First-principles data

When a free-standing (0001) film of 3 cation layers cut from wurtzite (P63mc) AlN (2×2 cell, with 3 × (F⁻ added on the positive face and H⁺ added on the negative face) per 33 Å² cell) is calculated with r2SCAN+rVV10 (remark: not checked against measurements), the average bond length of 3-fold coordinated N at the negative polar surface is 1.81 Å, the mean QTAIM charge of N coordinated by 3 cations at the negative-polarization surface is -2.37 e, the average bond length of NH coordinated to 3 cations on the negatively polarized surface is 1.90 Å and the average Bader charge of NH coordinated to 3 cations on the negatively polarized surface is -1.63 e.